Simulation summary

crystal & symmetry & case & theory & remark & result \\
\hline
wurtzite AlN & P63mc & Ca on Al's site next to Mg on Al's site, charge 0, spin 1, about Cs symmetry, nucleus: N with 4 Al at 1.86 to 1.90 Å, 2.79 Å from the atom with the most spin, mean of 2 alike & r²SCAN on HSE06 geometries & the ground state is unsure; in a test radical the isotropic part was over 25% off the all-electron value & isotropic hyperfine parameter A$_{iso}$ of ¹⁴N 2.32 MHz; ¹⁴N dipolar HFCC A$_{dip}$ (A∥ = A$_{iso}$ + 2A_dip) 1.88 MHz \\
beta-Si$_{3}$N$_{4}$ & - & complex formed by P replacing Si and Ge replacing Si (P$_{Si}$–Ge$_{Si}$), charge 0, spin 1/2, about C1 symmetry, nucleus: N with 1 P at 1.57 Å, 1 Si at 1.72 Å and 1 Ge at 2.02 Å, 2.02 Å from the atom with the most spin & r²SCAN on HSE06 geometries & this charge is never the stable one; in a test radical the isotropic part was over 25% off the all-electron value & isotropic hyperfine parameter A$_{iso}$ of ¹⁴N 121 MHz; ¹⁴N dipolar HFCC A$_{dip}$ (A∥ = A$_{iso}$ + 2A_dip) 5.35 MHz \\
BN & F-43m & C on N's site next to Mg on B's site, charge -1, spin 1/2, about C3v symmetry, nucleus: N with 4 B at 1.55 to 1.58 Å, 2.6 Å from the atom with the most spin, mean of 6 alike & HSE06 & - & isotropic hyperfine parameter A$_{iso}$ of ¹⁴N 1.07 MHz; ¹⁴N dipolar HFCC A$_{dip}$ (A∥ = A$_{iso}$ + 2A_dip) 0.40 MHz; Voronoi spin population of the atom 0.004 electrons; local p-channel spin population (PAW-sphere projection) 0.003 electrons \\
wurtzite GaN & - & complex formed by a Li interstitial defect and Li replacing Ga (Li$_{i}$–Li$_{Ga}$), charge 0, spin 1/2, about Cs symmetry, nucleus: N with 4 Ga at 1.93 to 1.95 Å, 2.98 Å from the atom with the most spin, mean of 2 alike & DD-PBE0 on HSE06 geometries & - & isotropic hyperfine parameter A$_{iso}$ of ¹⁴N 3.12 MHz; ¹⁴N dipolar HFCC A$_{dip}$ (A∥ = A$_{iso}$ + 2A_dip) 3.29 MHz; C$_{Q}$(¹⁴N) 0.39 MHz; Voronoi spin population of the atom 0.058 electrons \\